Computed values

Ti3FeNi2 [P4/mmm, tetragonal]; DFT (r2SCAN); zz component of the Fe electric-field-gradient tensor in its principal axis system 0.32 ×10²¹ V/m²; EFG asymmetry parameter η at the Fe site 0.00; zz component of the Ni electric-field-gradient tensor in its principal axis system -1.12 ×10²¹ V/m²; EFG asymmetry parameter η at the Ni site 0.00; magnitude of the Ni quadrupole coupling constant 4.41 MHz; maximum nickel nuclear quadrupole resonance (NQR) frequency 2.20 MHz
Ca2Mo3O8 [P-1, triclinic]; r2SCAN+U; zz component of the Ca electric-field-gradient tensor in its principal axis system -1.82 ×10²¹ V/m²; EFG asymmetry parameter η at the Ca site 0.39; magnitude of the Ca quadrupole coupling constant 1.80 MHz; maximum calcium nuclear quadrupole resonance (NQR) frequency 0.379 MHz
Sc2RhGeSi [C2/m, monoclinic]; DFT (r2SCAN); zz component of the Si electric-field-gradient tensor in its principal axis system -2.27 ×10²¹ V/m²; EFG asymmetry parameter η at the Si site 0.60
Zr4C2SbP [P-6m2]; DFT (r2SCAN); zz component of the P electric-field-gradient tensor in its principal axis system -0.79 ×10²¹ V/m²; EFG asymmetry parameter η at the P site 0.00
Mn(N2H5)Cl3·2H2O [P21/c]; r2SCAN+U+rVV10; zz component of the Mn electric-field-gradient tensor in its principal axis system 0.72 ×10²¹ V/m²; EFG asymmetry parameter η at the Mn site 0.72; magnitude of the Mn quadrupole coupling constant 5.76 MHz; maximum manganese nuclear quadrupole resonance (NQR) frequency 1.59 MHz
YPt2In [Amm2]; DFT (r2SCAN); zz component of the Y electric-field-gradient tensor in its principal axis system -2.54 ×10²¹ V/m²; EFG asymmetry parameter η at the Y site 0.29; zz component of the In electric-field-gradient tensor in its principal axis system -6.78 ×10²¹ V/m²; EFG asymmetry parameter η at the In site 0.95; magnitude of the In quadrupole coupling constant 127 MHz; maximum indium nuclear quadrupole resonance (NQR) frequency 19.5 MHz
MgCo6SbAs3 [P-6m2, hexagonal]; DFT (r2SCAN); zz component of the Mg electric-field-gradient tensor in its principal axis system -0.24 ×10²¹ V/m²; EFG asymmetry parameter η at the Mg site 0.19; magnitude of the Mg quadrupole coupling constant 1.15 MHz; maximum magnesium nuclear quadrupole resonance (NQR) frequency 0.344 MHz; zz component of the Sb electric-field-gradient tensor in its principal axis system -3.37 ×10²¹ V/m²; EFG asymmetry parameter η at the Sb site 0.03
NiGaRhO4 [P4122, tetragonal]; r2SCAN+U; zz component of the Ni electric-field-gradient tensor in its principal axis system -0.49 ×10²¹ V/m²; EFG asymmetry parameter η at the Ni site 0.81; magnitude of the Ni quadrupole coupling constant 1.92 MHz; maximum nickel nuclear quadrupole resonance (NQR) frequency 1.06 MHz; zz component of the Ga electric-field-gradient tensor in its principal axis system -2.16 ×10²¹ V/m²; EFG asymmetry parameter η at the Ga site 0.85
Ba3CrTa2O9 [C2/m, monoclinic]; r2SCAN+U; zz component of the Cr electric-field-gradient tensor in its principal axis system -4.82 ×10²¹ V/m²; EFG asymmetry parameter η at the Cr site 0.06; magnitude of the Cr quadrupole coupling constant 17.5 MHz; maximum chromium nuclear quadrupole resonance (NQR) frequency 8.75 MHz; zz component of the Ta electric-field-gradient tensor in its principal axis system 3.75 ×10²¹ V/m²; EFG asymmetry parameter η at the Ta site 0.12
Sc12Ni5Ga [Immm, orthorhombic]; DFT (r2SCAN); zz component of the Ga electric-field-gradient tensor in its principal axis system 3.39 ×10²¹ V/m²; EFG asymmetry parameter η at the Ga site 0.66; magnitude of the Ga quadrupole coupling constant 14.0 MHz; maximum gallium nuclear quadrupole resonance (NQR) frequency 7.51 MHz
Co2Pt3Zn [P4/mmm, tetragonal]; DFT (r2SCAN); zz component of the Co electric-field-gradient tensor in its principal axis system -6.47 ×10²¹ V/m²; EFG asymmetry parameter η at the Co site 0.00; magnitude of the Co quadrupole coupling constant 65.7 MHz; maximum cobalt nuclear quadrupole resonance (NQR) frequency 14.1 MHz; zz component of the Zn electric-field-gradient tensor in its principal axis system -2.45 ×10²¹ V/m²; EFG asymmetry parameter η at the Zn site 0.00
Bi2Si2O7 [C2/m, monoclinic]; DFT (r2SCAN); zz component of the Bi electric-field-gradient tensor in its principal axis system 15.2 ×10²¹ V/m²; EFG asymmetry parameter η at the Bi site 0.55; magnitude of the Bi quadrupole coupling constant 155 MHz; maximum bismuth nuclear quadrupole resonance (NQR) frequency 25.1 MHz; zz component of the Si electric-field-gradient tensor in its principal axis system 1.77 ×10²¹ V/m²; EFG asymmetry parameter η at the Si site 0.76
HfNiCu4 [F-43m]; DFT (r2SCAN); zz component of the Hf electric-field-gradient tensor in its principal axis system 0.00 ×10²¹ V/m²; zz component of the Ni electric-field-gradient tensor in its principal axis system 0.00 ×10²¹ V/m²; zz component of the Cu electric-field-gradient tensor in its principal axis system -2.63 ×10²¹ V/m²; EFG asymmetry parameter η at the Cu site 0.00; magnitude of the Cu quadrupole coupling constant 14.0 MHz; maximum copper nuclear quadrupole resonance (NQR) frequency 7.01 MHz
Hf8RuTe6 [Pmmn]; DFT (r2SCAN); zz component of the Ru electric-field-gradient tensor in its principal axis system 10.4 ×10²¹ V/m²; EFG asymmetry parameter η at the Ru site 0.11; magnitude of the Ru quadrupole coupling constant 116 MHz; maximum ruthenium nuclear quadrupole resonance (NQR) frequency 34.8 MHz
Mg2AgZnGa [P21/m]; DFT (r2SCAN); zz component of the Ag electric-field-gradient tensor in its principal axis system 4.32 ×10²¹ V/m²; EFG asymmetry parameter η at the Ag site 0.77; zz component of the Zn electric-field-gradient tensor in its principal axis system 5.11 ×10²¹ V/m²; EFG asymmetry parameter η at the Zn site 0.30; magnitude of the Zn quadrupole coupling constant 15.1 MHz; maximum zinc nuclear quadrupole resonance (NQR) frequency 4.44 MHz
Sr3GaAlSn2 [Imm2]; DFT (r2SCAN); zz component of the Ga electric-field-gradient tensor in its principal axis system -4.39 ×10²¹ V/m²; EFG asymmetry parameter η at the Ga site 0.11; magnitude of the Ga quadrupole coupling constant 18.1 MHz; maximum gallium nuclear quadrupole resonance (NQR) frequency 9.09 MHz; zz component of the Al electric-field-gradient tensor in its principal axis system -1.34 ×10²¹ V/m²; EFG asymmetry parameter η at the Al site 0.26
Pd3In8Ga [Pm-3m]; DFT (r2SCAN); zz component of the In electric-field-gradient tensor in its principal axis system 3.82 ×10²¹ V/m²; EFG asymmetry parameter η at the In site 0.00; magnitude of the In quadrupole coupling constant 71.3 MHz; maximum indium nuclear quadrupole resonance (NQR) frequency 11.9 MHz; zz component of the Ga electric-field-gradient tensor in its principal axis system 0.00 ×10²¹ V/m²
ScMgRh4Ga2 [P4/mmm, tetragonal]; DFT (r2SCAN); zz component of the Sc electric-field-gradient tensor in its principal axis system -0.11 ×10²¹ V/m²; EFG asymmetry parameter η at the Sc site 0.00; magnitude of the Sc quadrupole coupling constant 0.573 MHz; maximum scandium nuclear quadrupole resonance (NQR) frequency 0.123 MHz; zz component of the Mg electric-field-gradient tensor in its principal axis system 0.05 ×10²¹ V/m²; EFG asymmetry parameter η at the Mg site 0.00
PbGa2UBr8 [P2/m, monoclinic]; r2SCAN+U; zz component of the Pb electric-field-gradient tensor in its principal axis system -10.4 ×10²¹ V/m²; EFG asymmetry parameter η at the Pb site 0.97; zz component of the Ga electric-field-gradient tensor in its principal axis system 3.87 ×10²¹ V/m²; EFG asymmetry parameter η at the Ga site 0.39; magnitude of the Ga quadrupole coupling constant 16.0 MHz; maximum gallium nuclear quadrupole resonance (NQR) frequency 8.20 MHz
La4In2O [I4/mmm, tetragonal]; DFT (r2SCAN); zz component of the In electric-field-gradient tensor in its principal axis system -2.36 ×10²¹ V/m²; EFG asymmetry parameter η at the In site 0.00; magnitude of the In quadrupole coupling constant 44.0 MHz; maximum indium nuclear quadrupole resonance (NQR) frequency 7.34 MHz; zz component of the O electric-field-gradient tensor in its principal axis system 5.02 ×10²¹ V/m²; EFG asymmetry parameter η at the O site 0.00
Ti5AgAl4 [P4/mmm, tetragonal]; DFT (r2SCAN); zz component of the Ag electric-field-gradient tensor in its principal axis system -7.32 ×10²¹ V/m²; EFG asymmetry parameter η at the Ag site 0.04
NbFeGe [P4/nmm]; DFT (r2SCAN); zz component of the Ge electric-field-gradient tensor in its principal axis system -0.46 ×10²¹ V/m²; EFG asymmetry parameter η at the Ge site 0.00; magnitude of the Ge quadrupole coupling constant 2.16 MHz; maximum germanium nuclear quadrupole resonance (NQR) frequency 0.359 MHz
RbTl2Br4 [P2/m, monoclinic]; r2SCAN+rVV10; zz component of the Rb electric-field-gradient tensor in its principal axis system -2.89 ×10²¹ V/m²; EFG asymmetry parameter η at the Rb site 0.42; magnitude of the Rb quadrupole coupling constant 9.34 MHz; maximum rubidium nuclear quadrupole resonance (NQR) frequency 4.81 MHz
KTlFeBr5 [C2/c]; r2SCAN+U+rVV10; zz component of the K electric-field-gradient tensor in its principal axis system -2.32 ×10²¹ V/m²; EFG asymmetry parameter η at the K site 0.18; magnitude of the K quadrupole coupling constant 3.38 MHz; maximum potassium nuclear quadrupole resonance (NQR) frequency 1.70 MHz; zz component of the Tl electric-field-gradient tensor in its principal axis system -22.2 ×10²¹ V/m²; EFG asymmetry parameter η at the Tl site 0.56